formula, symmetry, system, observed, theory, remark, result
Ti₃C₂Si MAX phase, -, "Zr(Ti) (3-fold site), 1 in every 24 substituted", -, HSEsol, -, average DOS within approximately ±0.4 eV of the Fermi level 0.254 states/eV per atom
Pd2Au3AgIn3, P-62m, "neutral Ag-on-In antisite, 27-atom cell, from the pure elements", -, PET-OMat-S (machine-learned potential), -, formation enthalpy 0.24 eV
Tl3OAt, P63/mmc, -, -, PET-MAD-S 1.6 (machine-learned potential), -, bulk modulus 17 GPa
ScSeS, #2, "(100) surface, 14.9 Å thick film", -, DFT-PBEsol, -, calculated bandgap 0.49 eV
B₆P, #166, -, "band gap 3.3 eV (boron carbide type, 300 K, indirect, E perpendicular to c, optical absorption)", HSE06@PBE, -, calculated bandgap 3.25 eV
Ti₃CrN₄ (titanium chromium nitride), #47, -, -, hybrid DFT (HSE06), -, average DOS within approximately ±0.4 eV of the Fermi level 0.261 states/eV per atom; degree of spin polarisation around EF -4.85 %; maximum spin magnetic moment on a single atom 2.465 μ_B
Cr2AlC, R-3m, -, -, DFT-PBEsol, "doubtful: the average over energy may be far from the value at the Fermi level itself, and can even change the other way", degree of spin polarisation around EF -14.87 %
In-Au-Sn compound In₂Au₂Sn, #164, "(0001) surface, 12.8 Å thick film", -, DFT-PBEsol, doubtful, average DOS within approximately ±0.2 eV of the Fermi level 0.393 states/eV per atom
Au-Cu-In compound AuCu₃In, #74, -, -, r2SCAN+SOC, -, average DOS within approximately ±0.2 eV of the Fermi level 0.281 states/eV per atom
tetra-auricupride (AuCu), -, "Ca(Cu), 1 in every 16 substituted", -, vdW-DF3-opt1, doubtful: it includes the strain energy of another functional's geometry, substitution energy -0.82 eV
CaPS₃, -, ultrathin sheet, -, DFT (LDA), -, ionization energy 7.01 eV
Co-Cu compound CoCu₇, #11, "(010) surface, 5.0 Å thick film", -, hybrid DFT (HSE06), doubtful: it includes the strain energy of another functional's geometry, surface formation energy 1.57 J/m2
SrMg4, I4/m, "(100) surface, 10.8 Å film", -, DFT (r2SCAN), "doubtful: the cells may differ in a second way, such as a distortion that only some of them made, so their differences needn't come from the stated change", average DOS within approximately ±0.2 eV of the Fermi level 0.590 states/eV per atom
Ca-Pt-Ni compound Ca₂PtNi₃, #166, "Sr(Ca), 1 in every 8 substituted", -, DFT (r2SCAN), -, substitution energy 0.65 eV
YMnC₂ (yttrium manganese carbide), #194, "(11-20) surface, 6.7 Å thick film", -, HISS, doubtful: it includes the strain energy of another functional's geometry, surface formation energy 1.93 J/m2
Mg-Ni compound MgNi₃, #194, "(0001) surface, 4.1 Å thick film", -, DFT (r2SCAN), doubtful, total magnetic moment per atom 0.42 μB per atom